With r2SCAN+rVV10//rev-vdW-DF2, we obtain for the reaction Mo((CH3)3CN)2(N(CH3)2)2* + H* → Mo((CH3)3CN)2(N(CH3)2)* + HN(CH3)2* on Si-terminated Mo5Si3(110) (remark: the same calculation in rev-vdW-DF2 missed its lab check; the saddle is only one stage's, and another may be higher; DFT didn't follow the whole path) an activation barrier from the separately adsorbed reactants of 1.66 eV.
With B3LYP-D4/C-PCM with no outer waters, we obtain for [Ni(C2H3O2)3(H2O)3]⁻ dissolved in water (octahedral, triplet, ligand bound by 3 carboxyl O; ligand, in any protonation state: acetate) a highest harmonic wavenumber of 3804 cm-1.
Calculations on the pre-reaction complex of the gas-phase protolysis Ta(CH3)2Cl2I + HI → Ta(CH3)Cl2I2 + CH4 (S = 0) with r2SCAN-D4//ωB97X-D3(BJ) (remark: not checked against measurements) yield an enthalpy at 298 K relative to the separated reactants of -7.2 kJ/mol.
With r2SCAN on r2SCAN+rVV10 geometries, we obtain for intact adsorbed N2O on clean (001) face of HfO2 in the monoclinic phase (adsorbed at a surface density of 0.95 × 10¹⁴ per cm²) (remark: the surface is metastable, as it has a lower form) a shift of the vacuum level by the adsorbate (relative to the adsorbate-free surface) of 0.25 eV.
Calculations on gaseous BCl2(iPr-amd) (name: dichloro(N,N'-diisopropylacetamidinato)borane) with B2GP-PLYP-D3(BJ)//ωB97X-D3(BJ) (remark: not checked against measurements) yield a vertical ionization energy of 8.40 eV, an adiabatic ionization energy of 8.10 eV, an adiabatic electron affinity of 0.03 eV and an anion vertical detachment energy of 1.46 eV.
With HSE06 ΔSCF on r2SCAN geometries, we obtain for a Zn atom (neighbours O at 1.92, 1.96, 2.05 and 2.13 Å; nearest metal Zn at 2.59 Å; 3.98 Å from the defect) at interstitial H (charge +1; as a hydroxyl; nearest metals Zn at 2.3 Å, Zn at 2.4 Å, Ga at 2.5 Å, Zn at 2.6 Å and Ga at 2.7 Å) in amorphous oxide with a metal composition of In:Ga:Zn = 1:3:6 (remark: not checked against measurements; a learned potential made the glass; without the cell's charged background, about 0.2 eV higher per unit of positive charge) a core-level Zn 2p binding-energy shift (relative to its element's mean in the defect-free film) of 0.36 eV.
With r²SCAN, we obtain for an O vacancy with added NH near the interface of amorphous HfO2 on amorphous In2O3 (5.4 Å into the amorphous HfO2 from interface 1) (remark: one site in one model; shallow levels aren't counted; the passivant doesn't stay bonded at the defect; includes a wider rearrangement of the stack; a more oxidized form may be more stable; its depth differs with its charge) a stable charge with the Fermi level at the VBM of amorphous In2O3 of 6 e.
Calculations on the reaction Ga* + F* + CH3OH(g) → Ga(OCH3)* + HF(g) at a top Ga atom (originally bonded to 6 F) on GaF3(01-12) (6-fold coordinated site) (lateral cell area of 2.01 nm²) with ωB97M-V//r2SCAN+rVV10 (remark: not checked against measurements; a state may be metastable) yield a reaction energy of the ligand's uptake of -0.28 eV.
Calculations on Cl replacing C next to vanadium replacing Si in 4H-carborundum (4H polytype, charge +1, spin 3/2, on the quasi-cubic site of C and the quasi-cubic site of Si, about Cs symmetry, nucleus: Cl with 3 Si at 2.24 to 2.55 Å and 1 V at 2.35 Å, part of the defect, 2.35 Å from the atom with the most spin) with HSE (remark: the isotropic part lacks core polarization; in a test radical the isotropic part was over 25% off the all-electron value) yield an isotropic ³⁵Cl hyperfine coupling a of 25.3 MHz and an axial ³⁵Cl hyperfine coupling b (A∥ = a + 2b) of 0.66 MHz.
Calculations on a Ta_Zr-Y_Zr pair in m-zirconium(IV) oxide (charge +1, spin 1/2, about C1 symmetry, nucleus: O with 3 Zr at 2.06 to 2.16 Å, 2.69 Å from the atom with the most spin) with r2SCAN on HSE06 geometries (remark: in a test radical the isotropic part was over 25% off the all-electron value) yield an isotropic ¹⁷O hyperfine coupling a of -5.52 MHz and an axial ¹⁷O hyperfine coupling b (A∥ = a + 2b) of -7.53 MHz.
Calculations on the dissociation of adsorbed SiH3Cl into adsorbed SiH2Cl and H on Cl-covered, Si-terminated tetragonal WSi2(112) (8.0 Cl nm⁻²) (simulation cell of 1.24 nm² in the surface plane) with rev-vdW-DF2 (remark: this method missed its lab check on clean surfaces' barriers; the layer has a lower arrangement that the search missed; the surface itself rearranges; the layer rearranges into a higher form than its reference, and a lower one may exist; may include a further rebuilding of the surface) yield an energy of the transition state relative to the gas-phase reactant of 1.08 eV.
Calculations on a C atom (bonded to H, C and S; one of 2 alike) of intact adsorbed thiophene on pristine anatase TiO2(101) (adsorbed at a surface density of 0.86 × 10¹⁴ per cm²) with r2SCAN+rVV10 yield a bond length C-H of 1.08 Å, a bond length C-C of 1.36 Å, a bond length C-S of 1.72 Å and a height above the adsorbate-free surface's top heavy atom of 2.3 Å.
With LC-ωPBE-D3(BJ)/SMD//B3LYP-D4, we obtain for the aqueous reaction H4F2N2Si2 (SMILES F[Si]1(F)N[SiH2]N1) + H2O → SiF2(OH)(NHSiH2NH2) (in pure water, 1 M undissociated molecules, continuum solvation only) (remark: checked against only a few measurements) a Gibbs energy of reaction at 25 °C of -94.6 kJ/mol.
Calculations on an Au_Si-Fe_i pair in diamond cubic elemental silicon (Fd-3m, #227) (charge +1, spin 1, about Cs symmetry, nucleus: Au with 4 Si at 2.33 to 2.49 Å and 1 Fe at 2.59 Å, part of the defect, 2.59 Å from the atom with the most spin) with r2SCAN on HSE06 geometries (remark: transition-metal guests' couplings missed their lab check; may be spin-contaminated; the orbital term is left out, and may be large) yield an isotropic ¹⁹⁷Au hyperfine coupling a of 33.9 MHz and an axial ¹⁹⁷Au hyperfine coupling b (A∥ = a + 2b) of -4.59 MHz.
Calculations on a Sn_Se center in rhombohedral dibismuth triselenide (6c site, 3-fold coordinated by bismuth, average site–Bi distance 2.85 Å) with HSE (remark: this charge state isn't settled) yield a distance from the Sn atom to its nearest neighbour, Bi (charge -2) of 3.02 Å and a displacement of the Sn atom from the lattice site (charge -2) of 0.63 Å.
Calculations on an ordered monolayer of the thiol C6HF5S (R-SH → RS* + ½ H2, R = pentafluorophenyl) on clean Cu(100) (molecules packed at 2.63 per nm², 1 to a cell) with rev-vdW-DF2 (remark: without the metal adatoms that real thiolates bind) yield a mean number of bonds to the surface of 4 per molecule and a mean bond length from the molecule's S to the surface's Cu of 2.33 Å.
Calculations on a bilayer of BiTeI (Te-Bi-I from the bottom) on BiTeI (I-Bi-Te from the bottom) midway between AcB CbA and AcB AcB stacking (atomic planes listed from the bottom, A/B/C for anions and a/b/c for cations) with r2SCAN+rVV10 (remark: not checked against measurements) yield an energy relative to AcB CbA stacking of 15.13 meV per unit cell and an interlayer spacing between the facing atomic planes of 3.409 Å.
With G0W0@ωB97X-D3(BJ)//ωB97X-D3(BJ), we obtain for gaseous Hacnac (name: 4-methylamino-3-penten-2-one) a binding energy of occupied level 7 (counted from the highest, with levels of like energy grouped) of 13.7 eV, a binding energy of occupied level 8 (counted from the highest, with levels of like energy grouped) of 14.3 eV, a binding energy of occupied level 9 (counted from the highest, with levels of like energy grouped) of 14.6 eV, a binding energy of occupied level 10 (counted from the highest, with levels of like energy grouped) of 14.7 eV, a binding energy of occupied level 11 (counted from the highest, with levels of like energy grouped) of 14.7 eV and a binding energy of occupied level 12 (counted from the highest, with levels of like energy grouped) of 15.9 eV.
With DD-PBE0 on HSE06 geometries, we obtain for a N_O-Zn_In pair in bixbyite diindium trioxide (Ia-3, #206) (charge +3, spin 1/2, on the In site with 6 O at a mean 2.19 Å, about C1 symmetry, nucleus: O with 1 N at 1.33 Å and 2 In at 2.29 to 2.31 Å, 1.33 Å from the atom with the most spin, mean of 2 alike) an isotropic ¹⁷O hyperfine coupling a of -16.1 MHz, an axial ¹⁷O hyperfine coupling b (A∥ = a + 2b) of -28.3 MHz, a quadrupole coupling eQVzz/h of ¹⁷O of -11.6 MHz and a net spin on the atom (in its Voronoi cell) of 0.154 electrons.
Calculations on aqueous Si–N bond cleavage in Si(NHSiH3)(NH2)2-NH2 (Si3N4 cluster model) by H2O with the assistance of NH3 (extra explicit waters: 3, etchant: 1 M, mechanism: associative) with ωB97M-V/C-PCM//B3LYP-D4 (remark: this method missed its lab check) yield a Gibbs energy of the reactant complex relative to the separated reactants (25 °C) of 32.2 kJ/mol, a Gibbs energy of the first transition state relative to the separated reactants (Si-O forms and H transfer, 25 °C) of 78.6 kJ/mol, a Gibbs energy of the first intermediate relative to the separated reactants (adduct, 25 °C) of 73.7 kJ/mol, a Gibbs energy of the second transition state relative to the separated reactants (H transfer, 25 °C) of 76.0 kJ/mol, a Gibbs energy of the second intermediate relative to the separated reactants (adduct, 25 °C) of 18.5 kJ/mol and a Gibbs energy of the third intermediate relative to the separated reactants (adduct, 25 °C) of 13.7 kJ/mol.
Calculations on an O atom (bonded to 1 In and 3 Zn; 2.99 Å from the defect) at an O vacancy holding two H (charge +2; as one H on metal and a hydroxyl; the missing O was bonded to 2 In and 2 Zn; nearest metals Zn at 1.8 Å, In at 2.4 Å, In at 2.4 Å, Zn at 2.8 Å and Zn at 3.6 Å) in amorphous In-Zn oxide (In:Zn = 1:5) with r²SCAN (remark: not checked against measurements; a learned potential made the glass; without the cell's charged background, about 0.2 eV higher per unit of positive charge; with the core hole its sign may differ) yield an initial-state O 1s binding-energy shift (relative to its element's mean in the defect-free film) of 0.06 eV and an initial-state O 1s binding-energy shift (relative to the same atom without the defect) of 0.28 eV.
Calculations on the reactant complex of the gas-phase protolysis Sc(Me-amd)Cp2 + HCl → ScCp2Cl + HMe-amd (singlet; HMe-amd: N,N'-dimethylacetamidine, Me-amd: N,N'-dimethylacetamidinate) with ωB97X-D3(BJ) yield a H-N distance (bond that the reaction forms) of 1.65 Å and a H-N Mayer bond order (bond that the reaction forms) of 0.10.
Calculations on the etch step (*O)3Si(OCH3) + HF(g) + HF(g) → (*O)3SiF + CH3OH(g) + HF(g) (HF replacing OCH3, with a second HF as the proton's relay) on α-cristobalite SiO2(101) with 4.9 OCH3 per nm² (1.63 nm² cell) with r2SCAN+rVV10 yield a change in the cell's outward dipole (after the step, with any gaseous product gone, from the surface before the step) of -0.14 e Å.
With HSE06 + a hydrogenic model with r2SCAN's band mass, we obtain for a Pb_In center in wurtzite indium mononitride (P63mc, #186) (remark: an unsure finite-size correction; spin-orbit coupling matters here, and is left out; this method missed its lab check) a transition level above valence band (+1/0) of 0.68 eV and a transition level below conduction band (+1/0) of 0.00 eV.
Calculations on antipolar orthorhombic (Pbca) HfO2 with Y on 6.25% of the cation sites and W on 3.12% of the cation sites (stress-free, one quasi-random Hf29Y2WO64 cell) with r2SCAN+rVV10 yield a mean Bader charge of Y of 2.25 e, a mean Bader charge of Hf of 2.73 e, a mean Bader charge of W of 3.15 e and a mean Bader charge of O of -1.36 e.
With HSE, we obtain for a Ti_Mg-H_i pair in rock-salt magnesium monoxide (lowest-energy structure taken separately for each charge) (remark: the supercell may bias an open shell's anisotropy; not checked against measurements) a change in formation energy at a hydrostatic volume change of -1.5% (charge -1, Fermi level at the valence band top) of 203 meV, a change in formation energy at a hydrostatic volume change of +1.5% (charge -1, Fermi level at the valence band top) of -198 meV, a change in formation energy at -2% biaxial strain in the (001) plane in the most favourable orientation (charge -1, Fermi level at the valence band top) of 291 meV, a change in formation energy at +2% biaxial strain in the (001) plane in the most favourable orientation (charge -1, Fermi level at the valence band top) of -411 meV, a change in formation energy at -1% strain under uniaxial stress along [110] in the most favourable orientation (charge -1, Fermi level at the valence band top) of 46 meV and a change in formation energy at +1% strain under uniaxial stress along [110] in the most favourable orientation (charge -1, Fermi level at the valence band top) of -139 meV.
Calculations on an In atom (with a share of the trapped electrons; neighbours O at 2.08, 2.15 and 2.18 Å; nearest metal In at 2.85 Å; 2.3 Å from the defect) at an O vacancy holding one H (charge -1; as H on metal; the missing O was bonded to 1 In and 2 Ga; nearest metals Ga at 1.9 Å, Ga at 2.0 Å, In at 2.3 Å, In at 3.0 Å and Zn at 3.5 Å) in amorphous oxide with a metal composition of In:Ga:Zn = 2:1:1 with r²SCAN (remark: such values missed their lab check, which had only other elements; a learned potential made the glass; it may ionize in a larger cell; metals trap two of the electrons, and in HSE06 such forms are almost never as stable as charge +1; the sign means little, as η is near 1) yield a quadrupole coupling C_Q of ¹¹⁵In of -152 MHz and a field-gradient asymmetry η of 0.97.
With optB86b-vdW on r2SCAN geometries, we obtain for a Pt_Ta center in Ta2AlC (P63/mmc, #194) (remark: not checked against measurements) a solution energy (against bulk Pt and bulk Ta) of 1.81 eV.
With PBEsol on HSE06 geometries, we obtain for a Ga dangling bond (backed by two As and one O) with Mg in place of the Ga (charge +2; 0.2 Å into the amorphous Al2O3 from the interface; nearest its centre are Mg at 0.0 Å, O at 1.9 Å and O at 2.0 Å) in a stack of Al2O3 on GaAs(001) (Ga-term.) (remark: atoms' shifts narrowly missed their lab check; one small model of the interface; includes a wider rearrangement of the stack; atoms move off their sites; the defect has rebonded away from its first site) an initial-state O 1s binding-energy shift caused by the defect (one atom 1.9 Å from the defect's centre) of 0.70 eV, an initial-state O 1s binding-energy shift caused by the defect (one atom 2.0 Å from the defect's centre, the lower in value of 2 sorts there) of -0.06 eV, an initial-state O 1s binding-energy shift caused by the defect (one atom 2.0 Å from the defect's centre, the higher in value of 2 sorts there) of 0.62 eV, an initial-state As 3d binding-energy shift caused by the defect (one atom 2.5 Å from the defect's centre) of 0.85 eV, an initial-state Al 2p binding-energy shift caused by the defect (one atom 2.7 Å from the defect's centre) of 0.24 eV and an initial-state O 1s binding-energy shift caused by the defect (one atom 3.0 Å from the defect's centre) of 2.07 eV.
Calculations on Ga on Al's site next to Ga on Al's site in alpha-Al2O3 (R-3c) (charge +1, spin 1/2, about C1 symmetry, nucleus: Al with 6 O at 1.82 to 1.99 Å, 1.86 Å from the atom with the most spin) with HSE yield a quadrupole coupling eQVzz/h of ²⁷Al of -2.82 MHz, a field-gradient asymmetry η of 0.70, a net spin on the atom (in its Voronoi cell) of -0.009 electrons, a net s spin on the atom (in its PAW sphere) of -0.003 electrons, a net p spin on the atom (in its PAW sphere) of -0.005 electrons and a net d spin on the atom (in its PAW sphere) of -0.002 electrons.
With DD-r2SCAN, we obtain for a V_Ge-O_i pair in zinc-blende Si0.5Ge0.5 (ordered alloy, total magnetic moment 0 μB for q = 0 and 1 μB for q = -1, metastable configuration for q = -1) (remark: from an extrapolated curve; such barriers missed their lab check, and real ones can be far lower) a classical capture barrier from the configuration-coordinate curves (electron capture at charge 0) of 0.25 eV and a classical capture barrier from the configuration-coordinate curves (hole capture at charge -1) of 0.94 eV.
Calculations on [In(C10H13N2O8)(H2O)]⁰(aq) (capped trigonal prismatic, singlet, ligand bound by 2 amine N and 4 carboxyl O, protonated at carboxyl O; ligand, in any protonation state: ethylenediaminetetraacetate) with B3LYP-D4/C-PCM with no outer waters yield a highest harmonic wavenumber of 3810 cm-1.